Computed values

formula & space group & case & experiment & theory & result \\
\hline
titanyl fluoride & I4_122 & - & TiOF2 (cubic, Pm-3m): density 3.09 g/cm³ (X-ray diffraction) & r2SCAN+U & theoretical density 2.49 g cm⁻³; decomposition energy (negative if stable) 33 meV/atom \\
RbCr5S8 & C2/m & - & - & r2SCAN & theoretical density 3.76 g cm⁻³; decomposition energy (negative if stable) -21 meV/atom; atomization energy per atom 4.14 eV per atom \\
TiVAs2 & P-3m1 & - & - & PBEsol & theoretical density 6.47 g cm⁻³; density of states at the Fermi level 0.80 per eV per atom \\
AsSBr & P2_1/c & - & - & r2SCAN+D4 & theoretical density 3.87 g cm⁻³; decomposition energy (negative if stable) -11 meV/atom \\
wurtzite beryllium monoxide & P6_3mc & - & density 3000 kg/m³ (300 K), cohesive energy 6.132 eV per atom & r2SCAN & theoretical density 3.03 g cm⁻³; atomization energy per atom 6.30 eV per atom \\
MnCrGeO6 & Pm & - & - & r2SCAN+U & theoretical density 5.43 g cm⁻³; decomposition energy (negative if stable) 7 meV/atom; density of states at the Fermi level 0.08 per eV per atom \\
anti-Ruddlesden-Popper Ca4Sb2O & I4/mmm & - & - & r2SCAN & theoretical density 3.90 g cm⁻³; atomization energy per atom 4.18 eV per atom \\
SmAuIn & P-62m & - & - & r2SCAN & theoretical density 10.80 g cm⁻³; decomposition energy (negative if stable) -63 meV/atom; density of states at the Fermi level 0.42 per eV per atom \\
KCrP2Se7 & C2 & - & - & r2SCAN & theoretical density 3.79 g cm⁻³; decomposition energy (negative if stable) -2 meV/atom; atomization energy per atom 3.15 eV per atom \\
MnZrO3 & R3c & - & - & r2SCAN+U+rVV10 & theoretical density 5.32 g cm⁻³; decomposition energy (negative if stable) 37 meV/atom \\
tausonite (strontium titanium trioxide) & - & - & density 5.12 g/cm³ (perovskite, from unit-cell volume) & r2SCAN & theoretical density 5.11 g cm⁻³; decomposition energy (negative if stable) -46 meV/atom; atomization energy per atom 6.45 eV per atom \\
LiFeO2 & C2/m & - & LiFeO2 (cubic, Fm-3m): density 4.368 g/cm³ (single crystal) & r2SCAN+U & theoretical density 4.34 g cm⁻³; decomposition energy (negative if stable) 25 meV/atom \\
LiBaLaWO6 & R3 & - & - & r2SCAN & theoretical density 7.19 g cm⁻³; decomposition energy (negative if stable) 26 meV/atom; atomization energy per atom 6.23 eV per atom \\
Zr6Ta3Mo2C9 & I4/mmm & spin-unpolarized & - & r2SCAN & theoretical density 9.06 g cm⁻³; atomization energy per atom 7.71 eV per atom; density of states at the Fermi level 0.32 per eV per atom \\
MnZn7 & Fm-3m & - & - & r2SCAN & theoretical density 7.64 g cm⁻³; decomposition energy (negative if stable) 12 meV/atom; atomization energy per atom 1.73 eV per atom; density of states at the Fermi level 0.28 per eV per atom \\
Ti5Sn2S12 & C2/m & - & - & r2SCAN+rVV10 & theoretical density 3.58 g cm⁻³; decomposition energy (negative if stable) 32 meV/atom; atomization energy per atom 4.88 eV per atom \\
PbSc2O4 & Pmmn & - & - & r2SCAN+rVV10 & theoretical density 5.86 g cm⁻³; decomposition energy (negative if stable) 145 meV/atom; atomization energy per atom 6.29 eV per atom \\
Li2FeO3 & C2/c & - & - & r2SCAN+U & theoretical density 3.92 g cm⁻³ \\
Tl2AlF4 & I4/mmm & - & - & r2SCAN & theoretical density 7.21 g cm⁻³; decomposition energy (negative if stable) 137 meV/atom; density of states at the Fermi level 0.40 per eV per atom \\
double perovskite La2CoFeO6 & P21/c & - & - & r2SCAN & theoretical density 6.88 g cm⁻³; atomization energy per atom 6.07 eV per atom \\
K3InBrCl3 & Pm-3m & - & - & r2SCAN & theoretical density 2.65 g cm⁻³; decomposition energy (negative if stable) 33 meV/atom; atomization energy per atom 3.11 eV per atom \\
Ti3Pt4Sb4 & R3m & - & - & r2SCAN & theoretical density 9.92 g cm⁻³; decomposition energy (negative if stable) 126 meV/atom; atomization energy per atom 5.02 eV per atom; density of states at the Fermi level 0.28 per eV per atom \\
CuTe & P42/mnm & - & CuTe (Pmmn): cohesive energy 578 kJ/mol (heats of formation); CuTe (vulcanite, Pmmn): density 7.1 g/cm³ (calculated from X-ray cell) & r2SCAN+rVV10 & theoretical density 6.73 g cm⁻³; decomposition energy (negative if stable) 42 meV/atom; atomization energy per atom 3.34 eV per atom; density of states at the Fermi level 0.12 per eV per atom \\
dicesium telluride & Fm-3m & - & Cs2Te (Pnma): density 4.3 g/cm³ (pycnometric) & r2SCAN+rVV10 & theoretical density 3.76 g cm⁻³; atomization energy per atom 2.59 eV per atom \\